Calculated properties

Formula	Space group	Case	Functional	Remark	Magnetic moment per atom [μB per atom]
Al2VTi	-	film, in (100) orientation,, approximately 8 Å in thickness, {110}-oriented in the parent tetragonal frame, thallium in place of the outermost aluminum	DFT-LDA	doubtful	0.0
PrRu2P2	I4/mmm	-	BEEF-vdW	-	0.4
(10-10)-oriented Ga2Mn2Ge surface	P-3m1	slab thickness = 7.1 Å	HSE	-	1.4
VMn2GeN	I4/mcm	-	BEEF-vdW	-	0.7
(101)-oriented Al3FeMn2 surface	P4/mmm	slab thickness = 8.1 Å	GGA-PBEsol	-	1.0
VHfS2Te2	-	ultrathin sheet	r²SCAN	-	0.2
HgFeO	C2/m	-	mBEEF	-	1.1
Ni4Pd3Pt	I4/mmm	-	SOGGA	-	0.5
(110)-oriented AlMn surface	Pm-3m	slab thickness = 14.4 Å	optB86b-vdW	-	1.2
TiVN	P3m1	(11-20) surface, 5.8 Å film	PBEsol+SOC	-	0.2
MnYLaKO5	Imm2	-	HISS	-	0.4
InCe2Ge2	P4/mbm	-	GGA-PBEsol	-	0.3
(10-10)-oriented Al2Fe3Si surface	P63/mmc	slab thickness = 8.3 Å	GGA-PBEsol	-	0.8
Co5Mo	P-62m	-	r²SCAN+SOC	doubtful	1.1
SrCuFe2F8	Cmmm	-	r²SCAN	-	0.8
AuHgNi10	C2/m	-	GGA-PBEsol	-	0.4
(100)-oriented FeUAs2 surface	P4/nmm	slab thickness = 3.9 Å	r²SCAN	doubtful	0.2
(001)-oriented InMoO4 surface	P21/c	slab thickness = 7.3 Å	HSE	-	0.0
Ni4Co5Mn	Pmmm	-	r²SCAN	-	1.6
NiCo3	I4/mmm	-	BLYP	-	1.4
SmMnSi	P4/nmm	(100) surface, 5.9 Å film	PBEsol+SOC	-	2.6
(10-10)-oriented Ni3Co surface	R-3m	slab thickness = 5.6 Å	GGA-PBEsol	-	1.0
Co2PdNi2	R-3m	(10-11) surface, 4.4 Å film	GGA-PBEsol	-	1.1
(100)-oriented NiAsO4 surface	I41md	slab thickness = 9.3 Å	GAM	-	0.2